First-principles data

SevenNet-0 (machine-learned potential) run on Ba3OZn (space group Pm-3m) finished: longitudinal sound speed in the polycrystalline material = 3.375 km/s, polycrystalline transverse sound velocity = 1.594 km/s, Debye temperature ΘD from the average sound velocity = 165.2 K
DFT (PBEsol) run on Nb2V3Zn (space group Amm2) finished: longitudinal sound speed in the polycrystalline material = 5.384 km/s, polycrystalline transverse sound velocity = 2.176 km/s, Debye temperature ΘD from the average sound velocity = 299.8 K
DFT (PBEsol) run on LaTi3 (space group Cmmm) finished: longitudinal sound speed in the polycrystalline material = 4.506 km/s, polycrystalline transverse sound velocity = 2.369 km/s, Debye temperature ΘD from the average sound velocity = 294.2 K
DFT (PBEsol) run on MnO3Sr2 (space group Immm) finished: longitudinal sound speed in the polycrystalline material = 5.907 km/s, polycrystalline transverse sound velocity = 3.486 km/s, Debye temperature ΘD from the average sound velocity = 474.7 K
DFT (PBEsol) run on Cr3S5SeV (space group P1) (remark: not the ground state) finished: longitudinal sound speed in the polycrystalline material = 5.732 km/s, polycrystalline transverse sound velocity = 3.477 km/s, Debye temperature ΘD from the average sound velocity = 448.4 K
DFT (PBEsol) run on Ag4ScY3 (space group Im-3m) finished: longitudinal sound speed in the polycrystalline material = 4.102 km/s, polycrystalline transverse sound velocity = 2.045 km/s, Debye temperature ΘD from the average sound velocity = 243.5 K
SevenNet-0 (machine-learned potential) run on LiO4RbS (space group F-43m) finished: longitudinal sound speed in the polycrystalline material = 4.607 km/s, polycrystalline transverse sound velocity = 2.226 km/s, Debye temperature ΘD from the average sound velocity = 290.0 K
PET-OMat-S (machine-learned potential) run on Ba2O6PtTi (space group Fm-3m) finished: longitudinal sound speed in the polycrystalline material = 5.927 km/s, polycrystalline transverse sound velocity = 3.305 km/s, Debye temperature ΘD from the average sound velocity = 462.4 K